DFT results

According to SevenNet-0 (machine-learned potential), ZrPdSn (space group P63/mmc) has a lowest zone-center optical phonon frequency (negative if imaginary) of 62.35 1/cm.
At the DFT (PBEsol) level, Cu₂MgSiSSe₃ (space group No. 8) shows a lowest zone-center optical phonon frequency (negative if imaginary) of 57.46 1/cm.
At the MACE-MPA-0 (machine-learned potential) level, CuZrHf₄ (space group No. 123) shows a lowest zone-center optical phonon frequency (negative if imaginary) of 50.76 1/cm.
According to DFT (PBEsol), Ta3Mo3C4 (space group P4mm) has a lowest zone-center optical phonon frequency (negative if imaginary) of 71.40 1/cm.
According to PET-OMat-S (machine-learned potential), AgCuSnTe3 (space group P21/m) has a lowest zone-center optical phonon frequency (negative if imaginary) of 29.46 1/cm.
According to PET-OMat-S (machine-learned potential), CsMnInCl6 (space group P312) has a lowest zone-center optical phonon frequency (negative if imaginary) of 42.56 1/cm.
At the DFT (PBEsol) level, IrRhIn2 (space group Fm-3m) shows a lowest zone-center optical phonon frequency (negative if imaginary) of 114.9 1/cm.
At the SevenNet-0 (machine-learned potential) level, ScYLa₂ (space group No. 160) shows a lowest zone-center optical phonon frequency (negative if imaginary) of 25.00 1/cm.
At the DFT (PBEsol) level, PtTa₅ (space group No. 65) shows a lowest zone-center optical phonon frequency (negative if imaginary) of 81.69 1/cm.
According to SevenNet-0 (machine-learned potential), ordered Sc₂S₂.₅Se₀.₅ (space group No. 12) has a lowest zone-center optical phonon frequency (negative if imaginary) of 81.41 1/cm.
At the PET-OMat-S (machine-learned potential) level, Sn₆AgAu₂Pd₃ (space group No. 12) shows a lowest zone-center optical phonon frequency (negative if imaginary) of 36.75 1/cm.
At the DFT (PBEsol) level, CoPdNi5 (space group R3m) shows a lowest zone-center optical phonon frequency (negative if imaginary) of 60.46 1/cm.
At the MACE-MPA-0 (machine-learned potential) level, IrFeTiHf (space group No. 216) shows a lowest zone-center optical phonon frequency (negative if imaginary) of 137.5 1/cm.
At the PET-OMAD-S (machine-learned potential) level, AlAg₃La (space group No. 107) (remark: doubtful: it relaxed to a cell whose proportions differ from the given one's by over 8%) shows a lowest zone-center optical phonon frequency (negative if imaginary) of 81.24 1/cm.
According to MEAM (force field), ζ-Ti₄N₃ has a lowest zone-center optical phonon frequency (negative if imaginary) of 133.9 1/cm.
At the DFT (PBEsol) level, SrMg2Ag2Sn2 (space group R-3m) shows a lowest zone-center optical phonon frequency (negative if imaginary) of 47.42 1/cm.
At the PET-MAD-S 1.6 (machine-learned potential) level, Sn₄AuPt (space group No. 123) shows a lowest zone-center optical phonon frequency (negative if imaginary) of 59.27 1/cm.
According to PET-OMat-S (machine-learned potential), CoAlGe (space group P4/nmm) has a lowest zone-center optical phonon frequency (negative if imaginary) of 134.5 1/cm.
According to PET-OMAD-S (machine-learned potential), YAg2GaAl (space group P4/nmm) has a lowest zone-center optical phonon frequency (negative if imaginary) of 60.69 1/cm.
At the DFT (PBEsol) level, Co₅V₂Ta (space group No. 139) shows a lowest zone-center optical phonon frequency (negative if imaginary) of 143.5 1/cm.
According to DFT (PBEsol), InAu₂Mg₃ (space group No. 123) has a lowest zone-center optical phonon frequency (negative if imaginary) of 52.42 1/cm.
According to DFT (PBEsol), NiIrScY (space group No. 216) has a lowest zone-center optical phonon frequency (negative if imaginary) of 103.2 1/cm.
According to DFT (PBEsol), YPd2Sn (space group P63/mmc) has a lowest zone-center optical phonon frequency (negative if imaginary) of 65.71 1/cm.
According to EAM (force field), Ag7Cu3 (space group P4/mmm) has a lowest zone-center optical phonon frequency (negative if imaginary) of 39.25 1/cm.
At the DFT (PBEsol) level, Ru2Rh3Pt4 (space group C2/m) shows a lowest zone-center optical phonon frequency (negative if imaginary) of 114.9 1/cm.
According to rVV10, Fe₂Te (space group No. 164) has a lowest zone-center optical phonon frequency (negative if imaginary) of 74.55 1/cm.
According to DFT (PBEsol), CuYBaSe₃ (space group No. 11) has a lowest zone-center optical phonon frequency (negative if imaginary) of 45.84 1/cm.
According to DFT (PBEsol), ZnRhHfSc (space group No. 99) has a lowest zone-center optical phonon frequency (negative if imaginary) of 111.9 1/cm.
At the DFT (PBEsol) level, ordered Ta₂W₀.₅Mo₀.₅ (space group No. 123) shows a lowest zone-center optical phonon frequency (negative if imaginary) of 47.55 1/cm.
According to DFT (PBEsol), RhHfAs (space group No. 189) has a lowest zone-center optical phonon frequency (negative if imaginary) of 57.63 1/cm.
At the DFT (PBEsol) level, MoW₄Ta₃ (space group No. 123) shows a lowest zone-center optical phonon frequency (negative if imaginary) of 60.75 1/cm.
According to DFT-LDA, CdSnSCl2 (space group Cmcm) has a lowest zone-center optical phonon frequency (negative if imaginary) of 46.40 1/cm.